Computed values

When Y replacing Ag in AgTi₂ (space group I4/mmm) (on 1 of 9 sublattice sites) is calculated with DFT (r2SCAN), the substitution energy is 1.40 eV.
When P replacing S (site 2 of 3) in a sheet of Sn₂S₃Te (on 1 of 18 sublattice sites) is calculated with DFT (PBEsol), the substitution energy is 1.35 eV.
We ran PET-MAD-S 1.6 (machine-learned potential) on Mg substituting for Si in NiSi2 (space group Fm-3m) (1 in 32) and found that its substitution energy is -0.46 eV.
We ran DFT (r2SCAN) on Al replacing Cd in CdCu₂GeSe₄ (space group Pc) (on 1 of 4 sublattice sites) and found that its substitution energy is 0.15 eV.
We ran DFT (PBEsol) on Te substituting for Se in Tl3VSe4 (space group I-43m) (1 in 16) and found that its substitution energy is 0.55 eV.
When Re substituting for Mo in V2MoAl (space group P42/mmc) (1 in 8) is calculated with hybrid DFT (HSE06), the substitution energy is -0.78 eV.
We ran hybrid DFT (HSE06) on F replacing H (1-fold site) in Rh₃Ca₄H₁₂ (space group Im-3m) (on 1 of 24 sublattice sites) and found that its substitution energy is -3.50 eV.
We ran hybrid DFT (HSE06) on P replacing O in gahnite (Al₂ZnO₄) (on 1 of 16 sublattice sites) and found that its substitution energy is 8.93 eV.
We ran PET-OMAD-S (machine-learned potential) on In substituting for Nb in NbPd2 (space group Immm) (1 in 9) and found that its substitution energy is 0.46 eV.
We ran hybrid DFT (HSE06) on Ag replacing Ge (site 3 of 3) in triclinic CaGe₂O₅ (on 1 of 8 sublattice sites) and found that its substitution energy is 8.61 eV.
We ran DFT (r2SCAN) on Ti replacing Hf in PtFe₄Hf (space group F-43m) (on 1 of 4 sublattice sites) (remark: doubtful) and found that its substitution energy is 0.31 eV.
We ran optPBE-vdW on Ba replacing Ca (18-fold site) in In₄Mg₇Ca₃ (space group P-1) (on 1 of 6 sublattice sites) (remark: doubtful: it includes the strain energy of another functional's geometry) and found that its substitution energy is -0.13 eV.
When Cd replacing Lu in thortveitite-type Lu₂Si₂O₇ (on 1 of 6 sublattice sites) is calculated with hybrid DFT (HSE06) (remark: doubtful: it includes the strain energy of another functional's geometry), the substitution energy is 9.40 eV.
We ran DFT (r2SCAN) on Mg replacing Sb in Rb₂SbF₅ (space group Cmcm) (on 1 of 4 sublattice sites) and found that its substitution energy is -1.85 eV.
When Pb substituting for Sc in AlB2-type ScB2 (space group P6/mmm) (1 in 8) is calculated with BEEF-vdW, the substitution energy is 6.08 eV.
We ran DFT (PBEsol) on I substituting for Te (site 1 of 7) in W4STe7 (space group P3m1) (1 in 28) (remark: doubtful: it includes the strain energy of another functional's geometry) and found that its substitution energy is 0.65 eV.